Calculated properties

clean W(110) surface, reaction WCl5 → WCl4* + Cl* at a full inhibitor layer of aniline (bound by aniline → C6H6N* + ½ H2; 2.7 per nm²), less one molecule per cell,, 10 Pa gas pressure, 1.48 nm² cell by transition-state theory on r2SCAN+rVV10 (remark: not checked against measurements; an upper limit; with estimated vibrations) -> log10 of the net rate per site in s⁻¹ at 250 °C, ignoring competing reactions 4.1, log10 of the net rate per site in s⁻¹ at 400 °C, ignoring competing reactions 4.0, log10 of the net rate per site in s⁻¹ at 550 °C, ignoring competing reactions 4.0
amorphous HfO2 surface with an OH density of 6.7 nm⁻², reaction O-H* + Hf(NO3)4 → O-Hf(NO3)3* + HNO3 at a full inhibitor layer of aniline (bound by aniline + OH* → C6H6N* + H2O; 4.2 per nm²), less one molecule per cell,, 10 Pa gas pressure, 1.19 nm² cell by transition-state theory on rev-vdW-DF2//r2SCAN+rVV10 (remark: not checked against measurements; from a constrained structure, not a true saddle; one patch of a glass that a learned potential made; with estimated vibrations) -> log10 of the net rate per site in s⁻¹ at 150 °C, ignoring competing reactions -4.2, log10 of the net rate per site in s⁻¹ at 250 °C, ignoring competing reactions -4.2, log10 of the net rate per site in s⁻¹ at 350 °C, ignoring competing reactions -4.1
dimerized Si(100)-(2×1) surface saturated with one Cl atom per dimer atom, reaction Ru(tmm)(CO)3 → Ru(tmm)(CO)2* + CO (Ru(tmm)(CO)3 = tricarbonyl(trimethylenemethane)ruthenium), 10 Pa gas pressure, 1.18 nm² cell by transition-state theory on r2SCAN+rVV10 (remark: this method missed its lab check on sticking probabilities) -> log10 of the net rate per site in s⁻¹ at 150 °C, ignoring competing reactions -17.7, log10 of the net rate per site in s⁻¹ at 250 °C, ignoring competing reactions -14.1, log10 of the net rate per site in s⁻¹ at 350 °C, ignoring competing reactions -11.6, log10 of the net rate per site in s⁻¹ at 450 °C, ignoring competing reactions -9.8
TiN (100), bare, reaction Si2Cl6 → Si(SiCl3)Cl2* + Cl* at a full inhibitor layer of aniline (bound by aniline → C6H6N* + ½ H2; 4.5 per nm²), less one molecule per cell,, 10 Pa gas pressure, 1.78 nm² cell by transition-state theory on r2SCAN+rVV10 (remark: not checked against measurements; from a constrained structure, not a true saddle; the product can fall back, so it assumes a further step that takes 1 s; the top may be a constrained point on the way into the layer; with estimated vibrations) -> log10 of the net rate per site in s⁻¹ at 250 °C, ignoring competing reactions -4.3, log10 of the net rate per site in s⁻¹ at 400 °C, ignoring competing reactions -4.3, log10 of the net rate per site in s⁻¹ at 550 °C, ignoring competing reactions -5.9